[r2SCAN] Pt2Al3 in P-3m1, free-standing 0.62 nm diameter [0001] nanowire, 10 atoms per repeat, as Al6Pt4: share of the bulk's bonds lost in the ideal cut (bonds of up to 3.09 Å) = 43 %, share of undercoordinated atoms in the ideal cut = 100 %